tetragonal Co2K4Fr2O5 (space group P4_2/mnm) was studied in r2SCAN+rVV10, where its largest local moment equals 2.22 μ_B, its volume magnetization μ_0M equals 0.00 T and its lowest energy among non-FM spin configurations, referenced to FM equals -88.8 meV per magnetic atom.
orthorhombic Fe5Ti (space group Cmmm) was studied in the RPA on formation and cohesion (on r2SCAN's orbitals), where its RPA cohesive energy equals 4.36 eV per atom.
antiperovskite InTi3C was studied in r2SCAN+DMFT at 600 K with a fixed double counting, where its proportion of states on the magnetic ions at the poorer edge of the DMFT band gap, defined as 0 if the gap is absent or set by a broad band equals 0.00 %.
orthorhombic SnZrO4 (space group Cmmm) was studied in r2SCAN meta-GGA, where its crystal density equals 6.05 g/cc, its E_compound − E_competing phases equals 41 meV per atom and its E_coh per atom equals 6.12 eV per atom.
rhombohedral IrRbS2 (space group R-3m) was studied in r2SCAN meta-GGA, where its shear modulus equals 44 GPa and its modulus of elasticity equals 112 GPa.
tetragonal SrLi2SiSe4 (space group I-42m) was studied in HSE06 hybrid DFT, where its calculated energy band gap equals 2.84 eV.
orthorhombic Nb5B6 (space group Cmmm) was studied in r2SCAN meta-GGA, where its volume per atom equals 10.8 Å3/atom.
orthorhombic AlRb2H5 (space group Pnma) was studied in HSE06 hybrid DFT, where its calculated energy band gap equals 4.28 eV.
Within r2SCAN meta-GGA, monoclinic Ti5Te8 (space group C2/m) is found to have a volume per atom of 26.3 Å3/atom.
cubic Ir2LiSi (space group Fm-3m) was studied in r2SCAN meta-GGA, where its calculated energy band gap equals 0.00 eV.
The (130) facet of orthorhombic MgCaBaP2 (space group Cmc2_1) was studied in r2SCAN+rVV10, where its γ_surf equals 0.87 J/m^2.
Ti2SnN (space group P63/mmc) was studied in r2SCAN meta-GGA, where its volume per atom equals 14.5 Å3/atom.
Within PBEsol+DMFT at 600 K, rhombohedral CrKF6 (space group R-3) is found to have a proportion of states on the magnetic ions at the poorer edge of the DMFT band gap, defined as 0 if the gap is absent or set by a broad band of 0.00 %.
orthorhombic YTe2 (space group Immm) was studied in r2SCAN+rVV10, where its crystal density equals 6.27 g/cc, its E_compound − E_competing phases equals 21 meV per atom, its E_coh per atom equals 4.51 eV per atom and its DOS(E_F) equals 0.31 per eV per atom.
Within r2SCAN meta-GGA, orthorhombic AlAu2Pr (space group Pnma) is found to have a crystal density of 11.04 g/cc, an E_compound − E_competing phases of 54 meV per atom and a DOS(E_F) of 0.54 per eV per atom.
Within HSE06 hybrid DFT, tetragonal TiAlLiO4 (space group P4_322) is found to have a calculated energy band gap of 4.72 eV.